First-principles data

The reaction O-GaCl2* + H2O → O-GaCl(OH)* + HCl (co-reactant's ligand exchange; following O-H* + GaCl3 → O-GaCl2* + HCl; the grafted Ga is bonded to one O and one OH of the surface) on (101)-oriented alpha-cristobalite SiO2 with a silanol number of 4.9 OH/nm2 (all single silanols) (A_cell = 1.63 nm²) was studied in transition-state theory on HSE06-D3(BJ)//r²SCAN+rVV10 (remark: r2SCAN+rVV10 missed its lab check on barriers; a higher saddle may lie on the way), where its log10 of the rate constant (s⁻¹) for reaction from the adsorbed state at 400 °C equals 2.1.